Calculated properties

DD-PBE0 on HSE06 geometries run on 4H-SiC (space group No. 186), complex formed by B replacing C and Cl replacing C (BC–ClC), 4H polytype, charge -1, spin 1/2, on the hexagonal site of C and the quasi-cubic site of C, about C1 symmetry, nucleus: Si with 4 C at 1.89 to 1.90 Å and 1 Si at 2.64 Å, 2.64 Å from the atom with the most spin finished: N↑ − N↓ in the atom's Voronoi cell = 0.058 electrons
HSE06 run on monoclinic HfO2 (space group P21/c), Sn on Hf's site next to W on Hf's site, charge -2, spin 1, about C1 symmetry, nucleus: Hf with 7 O at 2.06 to 2.26 Å, 3.39 Å from the atom with the most spin finished: N↑ − N↓ in the atom's Voronoi cell = 0.004 electrons, atomic d spin population ρd (PAW sphere) = 0.003 electrons
r²SCAN on HSE06 geometries run on C (space group Fd-3m), As on C's site next to Mg on C's site, charge 0, spin 1/2, about C3v symmetry, nucleus: C with 4 C at 1.52 to 1.55 Å, 2.79 Å from the atom with the most spin, mean of 3 alike finished: N↑ − N↓ in the atom's Voronoi cell = 0.013 electrons
r²SCAN on HSE06 geometries run on antiferrodistortive SrTiO3, Ag replacing Ti (AgTi), charge -2, spin 1/2, about Ci symmetry, nucleus: Ag with 6 O at 2.07 to 2.24 Å, part of the defect and with the most spin (remark: some of the distortion may be the host's own) finished: N↑ − N↓ in the atom's Voronoi cell = 0.496 electrons
HSE06 run on zinc-blende GaP, Nb replacing Ga (NbGa), charge +1, spin 1/2, about D2d symmetry, nucleus: Ga with 4 P at 2.36 Å, 7.72 Å from the atom with the most spin, mean of 8 alike finished: N↑ − N↓ in the atom's Voronoi cell = 0.001 electrons
DD-PBE0 on HSE06 geometries run on β-Si3N4, complex formed by Ge replacing Si and P replacing Si (GeSi–PSi), charge 0, spin 1/2, about C1 symmetry, nucleus: P with 4 N at 1.57 to 1.67 Å, part of the defect, 3.07 Å from the atom with the most spin (remark: this charge is never the stable one) finished: N↑ − N↓ in the atom's Voronoi cell = 0.049 electrons
r²SCAN on HSE06 geometries run on alpha-Al2O3, complex formed by N replacing O and interstitial Cu (N_O–Cu_i), charge -1, spin 1/2, about C1 symmetry, nucleus: O with 4 Al at 1.85 to 2.08 Å, 2.08 Å from the atom with the most spin (remark: this charge is never the stable one) finished: N↑ − N↓ in the atom's Voronoi cell = 0.104 electrons
HSE06 run on diamond cubic Si (space group No. 227), complex formed by Au at a substitutional site and Sn at a substitutional site (AuSi–SnSi), charge 0, spin 1/2, about Cs symmetry, nucleus: Si with 4 Si at 2.35 to 2.37 Å, 2.36 Å from the atom with the most spin, mean of 2 alike finished: N↑ − N↓ in the atom's Voronoi cell = 0.038 electrons, s contribution to the site's PAW-sphere spin magnetisation = 0.002 electrons, p-orbital spin population in the atom's PAW sphere = 0.011 electrons, atomic d spin population ρd (PAW sphere) = 0.003 electrons
HSE06 run on HfSiO4 (space group No. 141), complex formed by B replacing Si and P replacing Si (BSi–PSi), charge -1, spin 1/2, about C1 symmetry, nucleus: P with 4 O at 1.60 to 1.68 Å, part of the defect and with the most spin (remark: this charge is never the stable one) finished: N↑ − N↓ in the atom's Voronoi cell = 0.480 electrons, s contribution to the site's PAW-sphere spin magnetisation = 0.131 electrons, p-orbital spin population in the atom's PAW sphere = 0.165 electrons, atomic d spin population ρd (PAW sphere) = 0.045 electrons
DD-PBE0 on HSE06 geometries run on w-AlN, complex formed by Hf replacing Al and interstitial H (Hf_Al–H_i), charge +1, spin 1/2, about Cs symmetry, nucleus: Al with 4 N at 1.88 to 1.90 Å, 3.91 Å from the atom with the most spin, mean of 2 alike (remark: this charge is never the stable one) finished: N↑ − N↓ in the atom's Voronoi cell = 0.013 electrons
r²SCAN on HSE06 geometries run on cubic GaAs, complex formed by B replacing Ga and Ga on the As site (BGa–GaAs), charge -1, spin 1/2, about Cs symmetry, nucleus: Ga with 1 Ga at 2.43 Å and 3 As at 2.48 to 2.50 Å, 2.43 Å from the atom with the most spin finished: N↑ − N↓ in the atom's Voronoi cell = 0.003 electrons
r²SCAN on HSE06 geometries run on wurtzite GaN, complex formed by F replacing N and Mn replacing Ga (FN–MnGa), charge +1, spin 5/2, about Cs symmetry, nucleus: Ga with 4 N at 1.90 to 1.97 Å, 3.2 Å from the atom with the most spin, mean of 2 alike finished: N↑ − N↓ in the atom's Voronoi cell = 0.012 electrons
DD-PBE0 on HSE06 geometries run on zinc-blende SiGe (space group F-43m), Ag on Si's site, an ordered alloy, charge -1, spin 1, about C3v symmetry, nucleus: Ge with 4 Si at 2.39 to 2.40 Å, 6.12 Å from the atom with the most spin, mean of 3 alike (remark: the ground state is unsure) finished: N↑ − N↓ in the atom's Voronoi cell = 0.021 electrons
PBEsol on HSE06 geometries run on BN (space group F-43m), Ti on B's site, charge 0, spin 1/2, about D2d symmetry, nucleus: Ti with 4 N at 1.85 Å, part of the defect and with the most spin finished: N↑ − N↓ in the atom's Voronoi cell = 0.803 electrons
PBEsol on HSE06 geometries run on Ge-I, complex formed by Ga at a substitutional site and S at a substitutional site (GaGe–SGe), at the measured lattice, charge 0, spin 1/2, about C3v symmetry, nucleus: Ge with 4 Ge at 2.45 to 2.46 Å, 9.78 Å from the atom with the most spin, mean of 3 alike (remark: the cell is far too small for this state; sensitive to the k-mesh) finished: N↑ − N↓ in the atom's Voronoi cell = 0.005 electrons
DD-PBE0 on HSE06 geometries run on monoclinic ZrO2 (space group P21/c), Sc on Zr's site next to Ti on Zr's site, charge 0, spin 1/2, about C1 symmetry, nucleus: Ti with 7 O at 1.81 to 2.44 Å, part of the defect, 4.21 Å from the atom with the most spin (remark: a lower, rearranged state exists) finished: N↑ − N↓ in the atom's Voronoi cell = -0.001 electrons
HSE06 run on cubic Y2O3, Sn replacing Y (SnY), charge 0, spin 1/2, on the Y site with 6 O at a mean 2.28 Å, about S6 symmetry, nucleus: Y with 6 O at 2.25 to 2.33 Å, 3.51 Å from the atom with the most spin, mean of 6 alike (remark: this charge is never the stable one) finished: N↑ − N↓ in the atom's Voronoi cell = 0.007 electrons, s contribution to the site's PAW-sphere spin magnetisation = 0.001 electrons, atomic d spin population ρd (PAW sphere) = 0.006 electrons
DD-PBE0 on HSE06 geometries run on bixbyite In2O3, complex formed by Mo replacing In and a native O interstitial (Mo_In–O_i), charge 0, spin 1/2, on the In site with 6 O at a mean 2.19 Å, about C1 symmetry, nucleus: Mo with 7 O at 1.80 to 2.38 Å, part of the defect and with the most spin finished: N↑ − N↓ in the atom's Voronoi cell = 0.828 electrons